{"formula": "VMn2Ga", "sg": "No. 225", "xc": "GGA-PBEsol", "remark": "doubtful", "spectral reflectance at 589 nm [%]": 62.22, "index of refraction at 193 nm": 1.285}
{"formula": "Cd2HgS3", "sg": "No. 44", "xc": "HSE12", "remark": "doubtful: the k-mesh, or the interpolation on it, may be too coarse", "spectral reflectance at 589 nm [%]": 22.09, "index of refraction at 589 nm": 2.739}
{"formula": "Ag2Au3Sn", "sg": "No. 5", "xc": "r²SCAN", "spectral reflectance at 589 nm [%]": 74.92, "index of refraction at 589 nm": 1.591, "extinction coefficient k at 193 nm": 1.581}
{"formula": "Y3AlN", "sg": "No. 221", "xc": "TPSS", "spectral reflectance at 589 nm [%]": 56.73, "index of refraction at 589 nm": 3.303, "extinction coefficient k at 589 nm": 3.467, "index of refraction at 193 nm": 1.275, "extinction coefficient k at 193 nm": 1.564}
{"formula": "Ga3InAs3Sb", "sg": "No. 8", "xc": "GGA-PBEsol", "spectral reflectance at 589 nm [%]": 44.16, "index of refraction at 589 nm": 4.194, "index of refraction at 193 nm": 0.899, "extinction coefficient k at 193 nm": 2.404}
{"formula": "PdCoNiAuIn6", "sg": "No. 6", "xc": "r²SCAN", "spectral reflectance at 589 nm [%]": 57.48, "index of refraction at 589 nm": 3.557, "extinction coefficient k at 589 nm": 3.563, "index of refraction at 193 nm": 0.961, "extinction coefficient k at 193 nm": 2.040}
{"formula": "K2Al2SeS3", "sg": "No. 1", "xc": "HSE06+BSE", "spectral reflectance at 589 nm [%]": 12.78, "index of refraction at 589 nm": 2.113}
{"formula": "Rh4Cu3Ag2", "sg": "No. 44", "xc": "r²SCAN", "spectral reflectance at 589 nm [%]": 67.50, "index of refraction at 589 nm": 2.867, "extinction coefficient k at 589 nm": 4.509, "index of refraction at 193 nm": 0.918, "extinction coefficient k at 193 nm": 1.763}
{"formula": "VIn3O6", "sg": "R3", "xc": "GGA-PBEsol", "spectral reflectance at 589 nm [%]": 13.37, "index of refraction at 589 nm": 2.126, "extinction coefficient k at 589 nm": 0.210, "index of refraction at 193 nm": 1.904, "extinction coefficient k at 193 nm": 1.250}
{"formula": "Hf2AlGa5", "sg": "No. 65", "xc": "GGA-PBEsol", "spectral reflectance at 589 nm [%]": 57.45, "index of refraction at 589 nm": 5.577, "extinction coefficient k at 589 nm": 3.027, "index of refraction at 193 nm": 1.002, "extinction coefficient k at 193 nm": 2.829}
{"formula": "ZnPb3Se4", "sg": "No. 221", "xc": "optB88-vdW", "spectral reflectance at 589 nm [%]": 51.43, "index of refraction at 589 nm": 4.540, "extinction coefficient k at 589 nm": 2.588, "index of refraction at 193 nm": 0.990, "extinction coefficient k at 193 nm": 1.479}
{"formula": "Zr4Cu3AuIn4", "sg": "No. 215", "xc": "GGA-PBEsol", "spectral reflectance at 589 nm [%]": 51.60, "index of refraction at 589 nm": 4.014, "extinction coefficient k at 589 nm": 2.834, "index of refraction at 193 nm": 1.348, "extinction coefficient k at 193 nm": 2.360}
{"formula": "V4Se3S", "sg": "No. 6", "xc": "r²SCAN", "spectral reflectance at 589 nm [%]": 47.72, "index of refraction at 589 nm": 3.355, "index of refraction at 193 nm": 1.907, "extinction coefficient k at 193 nm": 2.288}
{"formula": "Ag3ScAl2O6", "sg": "No. 12", "xc": "HSE06+BSE", "spectral reflectance at 589 nm [%]": 18.57, "index of refraction at 589 nm": 2.515}
{"formula": "Ni8Zn5HgGe2", "sg": "No. 65", "xc": "r²SCAN", "spectral reflectance at 589 nm [%]": 52.55, "index of refraction at 589 nm": 2.079, "extinction coefficient k at 589 nm": 2.836, "index of refraction at 193 nm": 1.396, "extinction coefficient k at 193 nm": 2.357}
{"formula": "RbMgBO3", "sg": "No. 198", "case": "neutral Va_Rb, 24-atom cell", "xc": "GGA-PBEsol", "spectral reflectance at 589 nm [%]": 3.936, "index of refraction at 589 nm": 1.494, "extinction coefficient k at 589 nm": 0.024, "index of refraction at 193 nm": 1.875, "extinction coefficient k at 193 nm": 0.133}